When one impact of a neutral 25 eV Ar atom on Si(100)-(2×1), with one Br on each dimer atom (incident along the normal, on a line that passes 0.93 Å from Br 2.1 Å above the top and 0.70 Å from Si at the top, slab at 0 K, at the moment of the greatest force on the projectile) is calculated with PBEsol on r2SCAN geometries (remark: not checked against measurements; one trajectory, not a mean), the potential energy with respect to the substrate at rest and the projectile at infinite separation is 12.30 eV.
When Ge-doped m-ZrO2 (P21/c), 6.25 cat% Ge (clamped to the polar phase's (111) plane at +3% biaxial strain, in its own lowest orientation, one quasi-random Zr30Ge2O64 cell) is calculated with r2SCAN+rVV10 (remark: not checked against measurements), the εr^S (static, mean) is 21.4, the strain-clamped static relative permittivity normal to the film, long axis at about 55° and twofold axis at about 55° to the normal, which lies in the obtuse angle is 21.1, the average ion-clamped dielectric constant ε∞ is 4.97, the smallest principal component of the clamped static dielectric tensor is 17.5, the intermediate principal value of the clamped static dielectric tensor is 22.2 and the ε_max^S (static, largest principal value) is 24.5.
We ran r2SCAN on a Ga atom (with a share of the trapped electrons; neighbours O at 1.85, 1.87 and 1.96 Å; nearest metal In at 2.74 Å; 3.33 Å from the defect) at interstitial H (charge -1; as a hydroxyl; nearest metals In at 2.5 Å, In at 2.7 Å, Zn at 2.7 Å, In at 2.8 Å and Ga at 3.0 Å) in amorphous In-Ga-Zn oxide (In:Ga:Zn = 2:1:1) (remark: such values missed their lab check; a learned potential made the glass; metals trap two of the electrons, and in HSE06 such forms are almost never as stable as charge +1; includes a lasting rearrangement of the glass; the sign means little, as η is near 1) and found that its gallium-71 quadrupolar coupling C_Q is -15.7 MHz and its EFG tensor asymmetry is 0.96.
We ran r2SCAN-D4//ωB97X-D3(BJ) on the gas-phase dissociative electron attachment e⁻ + SnPhCl3 → SnCl3⁻ + Ph (remark: not checked against measurements) and found that its thermochemical threshold at 0 K is -1.03 eV.
We ran PBEsol (partly with r2SCAN force constants) + T-matrix and Boltzmann transport on Fe on Sn's site in rutile SnO2 (P42/mnm) (charge +1, 3 unpaired electrons, no free-carrier scattering, 1e20 defects/cm³, averaged over directions) (remark: the same calculation in r2SCAN missed its lab check on dopants that give free carriers; the defect's scattering is probably a little low; leaves out scattering by the defect's spin or reorientation; the change in the bonds probably reaches beyond the atoms calculated; sensitive to a small gap between the defect's levels) and found that its relative lowering of the 300 K lattice thermal conductivity is 20 % and its additional thermal resistivity at 300 K is 6.6 m K/kW.
We ran PBE0-D3(BJ)//ωB97X-D3(BJ) on gaseous Se(SH)2 (name: bis(sulfanyl)selenium) (remark: not checked against measurements) and found that its first vertical ionization energy is 9.32 eV, its adiabatic IE is 8.49 eV, its adiabatic electron affinity is 1.23 eV and its anion VDE is 2.49 eV.
When N on Si's site at the antiphase boundary on (110) in SiC (F-43m) (after sliding sideways from the ideal structure, charge +1) is calculated with PBEsol on r2SCAN geometries (remark: not checked against measurements; the reference site may not be converged), the E_seg at the site nearest the fault plane, negative for binding is -2.737 eV.
We ran transition-state theory on rev-vdW-DF2//r2SCAN+rVV10 on tetraisopropoxohafnium adsorbed on a full inhibitor layer of aniline (bound by aniline → C6H6N* + ½ H2; 2.0 per nm²) on bare W(110) (1.48 nm² cell) (remark: not checked against measurements; with estimated vibrations) and found that its molecular desorption activation energy from the local Arrhenius slope at 250 °C is 1.70 eV, its log10 of the rate coefficient for molecular desorption in s⁻¹ at 150 °C is 3.1, its log10 of the rate coefficient for molecular desorption in s⁻¹ at 250 °C is 7.0 and its log10 of the rate coefficient for molecular desorption in s⁻¹ at 350 °C is 9.6.
We ran CCSD(T)//PBE0-D3(BJ) on the gas-phase reaction Ga(NEtMe) → GaH + MeN=CHMe (remark: not checked against measurements) and found that its reaction enthalpy ΔHr at T = 298 K is 157.7 kJ/mol.
When the aluminum–germanium complex (Al_Si–Ge_Si) in α-quartz silicon(IV) oxide (charge 0, spin 1/2, about C1 symmetry, nucleus: Ge with 4 O at 1.71 to 1.80 Å, part of the defect, 1.8 Å from the atom with the most spin) is calculated with DD-PBE0 on HSE06 geometries (remark: HSE06, which gave the structure, may spread the hole too far; the isotropic part lacks core polarization), the a_iso(⁷³Ge) is 17.2 MHz and the anisotropic ⁷³Ge hyperfine coupling constant b (A∥ = a + 2b) is 0.46 MHz.
We ran B2GP-PLYP-D3(BJ)//ωB97X-D3(BJ) on the gas-phase dissociative electron attachment e⁻ + AlH2Br → AlHBr⁻ + H (remark: not checked against measurements) and found that its thermochemical threshold at 0 K is 1.84 eV.
We ran PBE0-D3(BJ) on gaseous ReI3 and found that its dipole moment μ is 0.52 D, its E_HOMO is -6.48 eV, its calculated HOMO-LUMO energy gap is 2.55 eV, its zero-point vibrational energy (ZPVE) is 4.4 kJ/mol, its S°(298 K) is 412 J/(mol K) and its strongest infrared absorption peak, harmonic wavenumber is 234 cm⁻¹.